Simulation summary

With HSE06 ΔSCF on r2SCAN+rVV10 geometries, we obtain for a surface As atom (bonded to 3 Ga; level with the surface's top heavy atom; one of 6 alike) of bare GaAs(110) surface a core-level As 3d5/2 binding-energy shift (relative to the substrate's own line) of -0.21 eV.

With PBEsol ΔSCF on r2SCAN+rVV10 geometries, we obtain for an As atom (bonded to 3 N) of gaseous tris(dimethylamino)arsine (As(NMe2)3) (free molecule) (remark: its lab check passed, but lacked some of these elements) a core-level As 3d5/2 binding-energy shift (relative to As bonded to 3 H in gaseous AsH3) of -0.89 eV.

Calculations on an As atom (in AsH2; bonded to 2 H, and to 2 Ta of the surface) of reacted AsH3 (split into AsH2 (on Ta) and H (on Ta)) on clean cubic TaN(100) in a distorted geometry (surface coverage 0.65 nm⁻²) with PBEsol ΔSCF on r2SCAN+rVV10 geometries (remark: not checked against measurements; the thin slab distorts; the surface is metastable, as it has a lower form; the slab is probably too thin, so it may be 0.4 eV off; other products may be lower) yield a core-level As 3d5/2 binding-energy shift (relative to As bonded to 3 H in gaseous AsH3, after adding the adsorbate-free surface's work function) of -3.61 eV.

With r2SCAN ΔSCF on r2SCAN+rVV10 geometries, we obtain for an As atom (bonded to 3 Cl) of gaseous arsenic trichloride (AsCl3) (free molecule) (remark: its lab check passed, but lacked some of these elements) a core-level As 3d5/2 binding-energy shift (relative to As bonded to 3 H in gaseous AsH3) of 2.53 eV, an initial-state part of the As 3d5/2 shift (relative to As bonded to 3 H in gaseous AsH3) of 3.26 eV and a final-state (screening) part of the As 3d5/2 shift (relative to As bonded to 3 H in gaseous AsH3) of -0.73 eV.